Formula, Space group, System, Functional, Average outward movement of the atoms coordinating the defect site [angstrom], Maximum atomic displacement in the host lattice [angstrom]
orthorhombic In3Al2AsSb4, No. 44, "neutral vacant antimony site (Vac_Sb) (site 3 of 4), 30-atom cell", r²SCAN, -0.237, 1.232
cubic V6IrGe, No. 200, "neutral vanadium-on-germanium antisite defect, 32-atom cell", r²SCAN, -0.017, 0.020
TiTa3, P4/mmm, "neutral Ta vacancy (next to 8 Ta), 32-atom cell", r²SCAN, -0.201, 0.202
cubic AuCu4In, No. 216, "neutral gold-on-indium antisite defect (Au_In), 24-atom cell", r²SCAN, -0.015, 0.017
trigonal AuInSb, No. 156, "neutral vacant gold site (Vac_Au), 27-atom cell", r²SCAN, 0.025, 0.582
trigonal Fe6Ga2B, No. 157, "neutral vacant gallium site (Vac_Ga), 27-atom cell", r²SCAN, -0.040, 0.105
La2Pt4Al3Sn, P-4m2, "neutral Pt vacancy (site 1 of 3), 30-atom cell", r²SCAN, -0.109, 0.153
Co2PtNi3, C2/m, "neutral Pt-on-Co antisite (next to 6 Co and 6 Ni), 36-atom cell", PBEsol, 0.061, 0.065
trigonal PtCu2Al2, No. 156, "neutral copper-on-aluminum antisite defect (Cu_Al) (9-fold site), 30-atom cell", r²SCAN, -0.056, 0.292
tetragonal In2Al3PAs4, No. 119, "neutral vacant aluminum site (Vac_Al) (next to 2 As and 2 P), 30-atom cell", r²SCAN, -0.064, 0.199
hexagonal HfB2, -, "neutral vacant boron site (Vac_B), 24-atom cell", r²SCAN, 0.039, 0.039
orthorhombic WTiIr2O8, No. 35, "neutral vacant oxygen site (Vac_O) (site 2 of 4), 24-atom cell", r²SCAN, -0.356, 0.648
Mg2Cd2ZnTe5, Cm, "neutral Mg-on-Zn antisite, 40-atom cell", r²SCAN, 0.096, 0.107
tetragonal BaGa3Al4, No. 123, "neutral vacant gallium site (Vac_Ga) (8-fold site), 32-atom cell", r²SCAN, -0.180, 0.189
monoclinic Ta2NbWSi8, No. 10, "neutral niobium-on-tantalum antisite defect (Nb_Ta) (site 2 of 2), 24-atom cell", r²SCAN, 0.000, 0.002
tetragonal V3Cr5, No. 123, "neutral vacant chromium site (Va_Cr) (next to 9 Cr and 5 V), 32-atom cell", r²SCAN, -0.020, 0.044